Calculated properties

[r²SCAN+U] K2Co3O5 [Pmmn] (remark: the magnetic order is undecided): magnetic moment = 0.00 Bohr magnetons per atom
[r²SCAN+rVV10] CsFeO2 [Ima2]: volume per atom = 18.1 Å³ per atom
[r²SCAN+rVV10] delafossite AgAlO2 [R-3m]: magnetic moment = 0.00 Bohr magnetons per atom
[r²SCAN+rVV10] INaSnTe [P4/nmm]: formation enthalpy = -0.86 eV/atom
[DFT (r2SCAN)] Au2BaO4 [Fmmm]: formation enthalpy = -1.12 eV/atom
[r²SCAN+rVV10] Cl2PdSe4 [I4mm]: calculated bandgap energy = 0.15 eV
[r²SCAN+U+rVV10] Cs2MnTiBr6 [P4/mmm]: calculated lowest direct bandgap = 2.07 eV
[hybrid DFT (HSE06)] As3FO4 [P1]: calculated lowest direct bandgap = 4.80 eV